Calculations on Ag2Bi2ZrO4Se2 in I4/mmm (biaxial ε_∥ = -1.5%, (001) plane) with GGA-PBEsol yield a hole effective mass (harmonic mean over directions) of 0.492 m0, a median of the optical transition energies of 3.883 eV, a strain energy of 6.612 meV per atom and a mean biaxial stress (tension positive) of -4.251 GPa.
With HSE, we obtain for ScRuIn5 in P4/mmm a compression modulus of 83 GPa.